| crystal | system | functional | remark | result |
|---|---|---|---|---|
| oxygen interstitial near the heterointerface of an amorphous HfO2 film on amorphous In2O3 | 6.8 Å into the amorphous In2O3 from interface 1, bonded to 1 In + 2 O at charge +2, bonded to 4 In at charge -2 | HSE | one site in one model; the defect moves or rebonds away from this site; its depth differs with its charge; this method missed its lab check | spacing of the (q/q−1) and (q+1/q) charge transition levels, U_eff = ε(q/q−1) − ε(q+1/q), at q = +1 -0.72 eV |
| V_O near the interfaces of a Hf0.5Zr0.5O2/SiO2 bilayer on Si(001) | 0.1 Å into the amorphous SiO2 from interface 2, the first interface of SiO2 with Hf0.5Zr0.5O2, at a site bonded to 1 Hf + 1 Si + 1 Zr | TASK | one site in one model; not converged with the cell's size; the same calculation in HSE06 missed its lab check | spacing of the (q/q−1) and (q+1/q) charge transition levels, U_eff = ε(q/q−1) − ε(q+1/q), at q = +1 0.19 eV |
| V_Si near the Al2O3/Si(001) interface | 8.6 Å into the Si from interface 2, the lower (001) face of Si against Al2O3, at a site bonded to 4 Si | HSE | one site in one model; a nearby site is lower; a lower state of another sort isn't counted; not converged with the cell's size; this method missed its lab check | spacing of the (q/q−1) and (q+1/q) charge transition levels, U_eff = ε(q/q−1) − ε(q+1/q), at q = -2 0.44 eV |
| interstitial oxygen near the 4H-SiC(11-20)/SiO2 interface | 3.5 Å into the amorphous SiO2 from interface 1, bonded to 1 O + 1 Si at charge +1, bonded to 2 Si at charge -2 | TASK | one site in one model; the defect moves or rebonds away from this site; not converged with the cell's size; its depth differs with its charge; the same calculation in HSE06 missed its lab check | spacing of the (q/q−1) and (q+1/q) charge transition levels, U_eff = ε(q/q−1) − ε(q+1/q), at q = -1 -1.46 eV |
| In on Hf's site near the interface of amorphous HfO2 on amorphous InGaZn4O7 | 0.6 Å into the amorphous HfO2 from interface 2, at a site bonded to 7 O | TASK | one site in one model; involves a charge at which the stack's own anions bond to each other; not converged with the cell's size; the same calculation in HSE06 missed its lab check | spacing of the (q/q−1) and (q+1/q) charge transition levels, U_eff = ε(q/q−1) − ε(q+1/q), at q = 0 -0.45 eV |
| N-vacancy defect near the interface of an amorphous Al2O3 film on amorphous Si3N4 | 3.1 Å into the amorphous Si3N4 from interface 2, at a site bonded to 3 Si | TASK | one site in one model; not converged with the cell's size; the same calculation in HSE06 missed its lab check | spacing of the (q/q−1) and (q+1/q) charge transition levels, U_eff = ε(q/q−1) − ε(q+1/q), at q = 0 -0.82 eV |
| Ga vacancy near the interface of SiO2 on the polar faces of Al0.25Ga0.75N | 3.9 Å into the Al0.25Ga0.75N from interface 2, the N face, (000-1), of Al0.25Ga0.75N against SiO2, at a site bonded to 4 N | r²SCAN | one site in one model; the defect moves or rebonds away from this site; a broken-symmetry spin state; the same calculation in HSE06 missed its lab check | spacing of the (q/q−1) and (q+1/q) charge transition levels, U_eff = ε(q/q−1) − ε(q+1/q), at q = +1 -0.71 eV |
| In replacing As near the interface of HfO2 on In-terminated InAs(001) | 1.1 Å into the InAs from interface 2, the lower cation-terminated (001) face of InAs against HfO2, at a site bonded to 4 In | TASK | one site in one model; includes a wider rearrangement of the stack; its depth differs with its charge; the same calculation in HSE06 missed its lab check | spacing of the (q/q−1) and (q+1/q) charge transition levels, U_eff = ε(q/q−1) − ε(q+1/q), at q = 0 0.51 eV |